Calculated properties

Task: estimate the r2SCAN+rVV10 result for triclinic AuZrF6 (P-1).
Answer: formation energy from the elements -2.80 eV per atom